DFT results

Co4Se5S3 (R3) was studied in r²SCAN, where its density of states within about 0.4 eV of the Fermi level equals 0.747 states/eV per atom. A Ni atom occupying a Ga lattice site in D03 Fe3Ga (Fm-3m) (25% Ni) was studied in optB88-vdW, where its density of states within about 0.4 eV of the Fermi level equals 1.072 states/eV per atom, its spin polarisation near the Fermi level equals -35.65 %, its net spin moment of the cell equals 26.2 μB and its largest spin moment on one atom equals 2.327 μB. Within r2SCAN+SOC, Co4InSe8 (F-43m) is found to have a density of states within about 0.4 eV of the Fermi level of 0.530 states/eV per atom. Within r2SCAN+rVV10, a Re atom occupying a Mn lattice site in MnFeSn4 (I422) (1 in 4) is found to have a density of states within about 0.4 eV of the Fermi level of 0.469 states/eV per atom, a spin polarisation near the Fermi level of -17.70 %, a net spin moment of the cell of 17.6 μB and a largest spin moment on one atom of 3.470 μB. Within r²SCAN, a B atom occupying a C lattice site in Cr2GaC MAX phase (12.5% B) is found to have a density of states within about 0.4 eV of the Fermi level of 0.784 states/eV per atom. Pt2Pd7 (P-62m) was studied in HSE, where its density of states within about 0.4 eV of the Fermi level equals 1.256 states/eV per atom. A Pb atom occupying a Ti lattice site (site 2 of 2) in HfZrTi2N4 (P4mm) (1 in 8) was studied in AM05, where its density of states within about 0.4 eV of the Fermi level equals 0.362 states/eV per atom. Within GGA-PBEsol, neutral N on the C site in Hf4CN3 (P4/mmm) (32-atom cell) is found to have a density of states within about 0.4 eV of the Fermi level of 0.267 states/eV per atom.